orthorhombic Ag2POF5 (space group Imm2) by r²SCAN -> V/N 15.9 Å^3/atom
tetragonal NaCl2 (space group I4/mmm) by MACE-MPA-0 (machine-learned potential) -> V/N 31.3 Å^3/atom
CaLaIr2 (space group Fm-3m) by mBEEF -> V/N 21.0 Å^3/atom
rhombohedral SnCdPb2Te4 (space group R3m), ε_[0001] = +1%, uniaxial by PBEsol -> V/N 31.2 Å^3/atom